Simulation summary

Formula	Space group	Case	Theory	Result
Al$_{2}$GaSb$_{3}$	P3m1	-	optPBE-vdW	C33 103.2 GPa; C44 22.37 GPa; ν (Hill average) 0.251; Vickers hardness predicted by an empirical model 4.220 GPa; polycrystalline longitudinal sound velocity 4.347 km s⁻¹; polycrystalline transverse sound velocity 2.507 km s⁻¹
Bi$_{2}$NiV$_{6}$	P-62m	-	DFT-r2SCAN	C33 170.2 GPa; C44 44.61 GPa; ν (Hill average) 0.369; polycrystalline longitudinal sound velocity 4.553 km s⁻¹; polycrystalline transverse sound velocity 2.074 km s⁻¹; elastic-constant Debye temperature T$_{D}$ 276.1 K
Ba$_{3}$SeO$_{6}$	R-3	-	DFT-PBEsol	C33 149.3 GPa; C44 40.73 GPa; ν (Hill average) 0.393; polycrystalline longitudinal sound velocity 4.710 km s⁻¹; polycrystalline transverse sound velocity 1.981 km s⁻¹; elastic-constant Debye temperature T$_{D}$ 267.2 K
Sr4PdCuZn2	P-6m2	-	r2SCAN+D3(BJ)	C33 29.04 GPa; C44 6.22 GPa; ν (Hill average) 0.333; polycrystalline longitudinal sound velocity 3.028 km s⁻¹; polycrystalline transverse sound velocity 1.515 km s⁻¹; elastic-constant Debye temperature T$_{D}$ 158.6 K
TiHfN$_{2}$O	I4mm	-	DFT-HSE06	C33 290.9 GPa; C44 24.37 GPa; ν (Hill average) 0.372; polycrystalline longitudinal sound velocity 6.469 km s⁻¹; polycrystalline transverse sound velocity 2.918 km s⁻¹; elastic-constant Debye temperature T$_{D}$ 393.0 K
CuKCs$_{4}$O$_{2}$Te	P4/mmm	constrained to the Cs$_{4}$KCuO$_{2}$Se lattice	DFT-r2SCAN	C33 54.11 GPa; C44 4.19 GPa; ν (Hill average) 0.358; polycrystalline longitudinal sound velocity 2.880 km s⁻¹; polycrystalline transverse sound velocity 1.353 km s⁻¹; elastic-constant Debye temperature T$_{D}$ 139.1 K
ZrNiPdSi2	I-4m2	-	DFT-PBEsol	C33 294.9 GPa; C44 83.89 GPa; ν (Hill average) 0.321; polycrystalline longitudinal sound velocity 6.228 km s⁻¹; polycrystalline transverse sound velocity 3.200 km s⁻¹; elastic-constant Debye temperature T$_{D}$ 437.7 K
MgPbPF	P4/nmm	-	rev-vdW-DF2	C33 69.60 GPa; C44 5.13 GPa; ν (Hill average) 0.375; m$_{h}$* (harmonic average over directions) 1.515 m₀
Li$_{4}$SrGe$_{3}$	P4/mmm	-	DFT-PBEsol	C33 45.76 GPa; C44 18.94 GPa; ν (Hill average) 0.258; polycrystalline longitudinal sound velocity 4.058 km s⁻¹; polycrystalline transverse sound velocity 2.319 km s⁻¹; elastic-constant Debye temperature T$_{D}$ 281.2 K
Sn$_{2}$Au$_{2}$YCa	P-3m1	-	DFT-PBEsol	C33 59.53 GPa; C44 30.12 GPa; ν (Hill average) 0.281; polycrystalline longitudinal sound velocity 3.372 km s⁻¹; polycrystalline transverse sound velocity 1.862 km s⁻¹; elastic-constant Debye temperature T$_{D}$ 216.3 K
Al$_{4}$NPAs$_{2}$	P-4m2	-	BEEF-vdW	C33 115.4 GPa; C44 61.20 GPa; ν (Hill average) 0.257; Vickers hardness predicted by an empirical model 7.573 GPa; polycrystalline longitudinal sound velocity 6.788 km s⁻¹; polycrystalline transverse sound velocity 3.882 km s⁻¹
SnAuCu$_{6}$	P-6m2	-	DFT-PBEsol	C33 233.6 GPa; C44 34.84 GPa; ν (Hill average) 0.382; polycrystalline longitudinal sound velocity 4.295 km s⁻¹; polycrystalline transverse sound velocity 1.874 km s⁻¹; elastic-constant Debye temperature T$_{D}$ 266.2 K